## Mo3WS8 (Pmm2), +1.6% biaxial strain in the (010) plane
GFN1-xTB (tight binding) results
remark: doubtful: it relaxed to a cell whose proportions differ from the given one's by over 8%
electron effective mass: 0.79 electron masses